{"formula": "clean β-Si3N4(0001) surface", "case": "C atom (in C2H5S; bonded to 2 H, C and S) of reacted EtSH (split into C2H5S (on N and Si) and H (on Si)), surface coverage 0.67 nm⁻²", "xc": "HSE06 ΔSCF on r2SCAN+rVV10 geometries", "remark": "its lab check passed, but had no case like this; the surface is metastable, as it has a lower form; other products may be lower", "C 1s core-electron binding energy (CEBE) from the adsorbate-free substrate's vacuum level on a scale anchored to one measured line [eV]": 291.01}
{"formula": "(101)-oriented α-cristobalite SiO2 with a single-silanol surface concentration of 4.9 × 10¹⁴ cm⁻²", "case": "C atom (in C8H23HfN4; bonded to 2 H, N and C; one of 2 alike) of the adsorbed product of the step O-Hf(NEtMe)3* + Me2NNH2 → O-Hf(NEtMe)2(NHNMe2)* + HNEtMe (earlier: Hf(NEtMe)4 binds at O-H and loses NEtMe as HNEtMe), surface coverage 0.61 nm⁻²", "xc": "HSE06 ΔSCF on r2SCAN+rVV10 geometries", "remark": "its lab check passed, but had no case like this; the product may have lower forms", "C 1s core-electron binding energy (CEBE) from the adsorbate-free substrate's vacuum level on a scale anchored to one measured line [eV]": 290.55}
{"formula": "bare Rh(111)", "case": "C atom (bonded to 2 O and C) of intact adsorbed EtCOOH, coverage 1.01 per nm²", "xc": "PBEsol ΔSCF on r2SCAN+rVV10 geometries", "remark": "its lab check passed, but had no case like this", "C 1s core-level binding energy relative to EF (calibrated against one experimental peak) [eV]": 287.48}
{"formula": "clean Ru(0001)", "case": "C atom (bonded to H, 2 C and Ru, and to Ru of the surface; one of 2 alike) of intact adsorbed RuCp2, surface coverage 0.99 nm⁻²", "xc": "PBEsol ΔSCF on r2SCAN+rVV10 geometries", "remark": "its lab check passed, but had no case like this; partly dissociated, with a bond stretched by over 18%; at best metastable, as a reacted form is lower", "C 1s core-level binding energy relative to EF (calibrated against one experimental peak) [eV]": 284.71}
{"formula": "gaseous (tert-butylimido)tris(diethylamido)tantalum (Ta(NtBu)(NEt2)3)", "case": "C atom (bonded to N and 3 C), in the isolated-molecule limit", "xc": "r2SCAN ΔSCF on r2SCAN+rVV10 geometries", "remark": "its lab check passed, but lacked some of these elements", "C 1s BE (vs. E_vac, one-point calibration to experiment) [eV]": 290.81, "C 1s BE shift from C with 4 bonded H neighbors in CH4 vapor [eV]": -0.03, "initial-state contribution to the C 1s core-level shift relative to C bonded to 4 H in gas-phase CH4 [eV]": 1.48, "C 1s core-level shift minus its initial-state part, relative to C bonded to 4 H in gas-phase CH4 [eV]": -1.51}
{"formula": "H-covered Si(100)-p(2×1) with all dimers doubly occupied (one H per dimer Si)", "case": "C atom (in C6H19AlN3; bonded to 3 H and N; C-N 1.45 Å; one of 4 alike) of reacted Al(NMe2)3 (turned into C6H19AlN3 (with H from the slab, on Si)), surface coverage 0.85 nm⁻²", "xc": "HSE06 ΔSCF on r2SCAN+rVV10 geometries", "remark": "its lab check passed, but had no case like this; other products may be lower", "C 1s core-electron binding energy (CEBE) from the adsorbate-free substrate's vacuum level on a scale anchored to one measured line [eV]": 290.18}
{"formula": "TiN(111) slab capped by a complete O plane in place of the next N plane, with one O–H bond per three capping O atoms", "case": "C atom (in C4H8O; bonded to H, C and O, and to O of the surface) of reacted butanal (turned into C4H9O2 (with OH from the slab, on Ti)), surface coverage 1.08 nm⁻²", "xc": "RPBE ΔSCF on r2SCAN+rVV10 geometries", "remark": "its lab check passed, but had no case like this; an idealized termination; other products may be lower", "C 1s core-level binding energy relative to EF (calibrated against one experimental peak) [eV]": 287.43}
{"formula": "clean Mo(110)", "case": "C atom (bonded to 3 H and C; C-C 1.52 Å) of intact adsorbed ZnEt2, surface coverage 0.89 nm⁻²", "xc": "RPBE ΔSCF on r2SCAN+rVV10 geometries", "remark": "its lab check passed, but had no case like this; at best metastable, as a reacted form is lower", "C 1s core-level binding energy relative to EF (calibrated against one experimental peak) [eV]": 284.50}
{"formula": "bare α-Al2O3(0001)", "case": "C atom (in C4H10AlO; bonded to H, O and 2 C) of reacted AlMe2(OiPr) (split into C4H10AlO (on Al and O) and CH3 (on Al)), coverage 0.73 per nm²", "xc": "HSE06 ΔSCF on r2SCAN+rVV10 geometries", "remark": "its lab check passed, but had no case like this; other products may be lower", "C 1s core-electron binding energy (CEBE) from the adsorbate-free substrate's vacuum level on a scale anchored to one measured line [eV]": 292.14}
{"formula": "Si0.5Ge0.5(100)-(2×1), with one H on each dimer atom", "case": "C atom (in C5H9N2, which has no bond to the surface; bonded to H and 2 N) of reacted 1,3-dimethylimidazol-2-ylidene (turned into C5H9N2 (with H from the slab, with no bond to the surface)), coverage 0.82 per nm²", "xc": "r2SCAN ΔSCF on r2SCAN+rVV10 geometries", "remark": "one random arrangement of the alloy; other products may be lower; a charge-transfer final state, so the main line may lie higher", "C 1s core-electron binding energy (CEBE) from the adsorbate-free substrate's vacuum level on a scale anchored to one measured line [eV]": 291.17}
{"formula": "RuAl(110) (clean surface)", "case": "C atom (bonded to 2 H and O, and to 2 Ru of the surface) of intact adsorbed HCHO, surface coverage 1.00 nm⁻²", "xc": "RPBE ΔSCF on r2SCAN+rVV10 geometries", "remark": "its lab check passed, but had no case like this", "C 1s core-level binding energy relative to EF (calibrated against one experimental peak) [eV]": 285.59}
{"formula": "gaseous trimethyl(trimethylphosphine)gold (AuMe3(PMe3))", "case": "C atom (bonded to 3 H and Au; one of 3 alike), in the isolated-molecule limit", "xc": "PBEsol ΔSCF on r2SCAN+rVV10 geometries", "remark": "its lab check passed, but lacked some of these elements", "C 1s BE (vs. E_vac, one-point calibration to experiment) [eV]": 288.77, "C 1s BE shift from C with 4 bonded H neighbors in CH4 vapor [eV]": -2.07}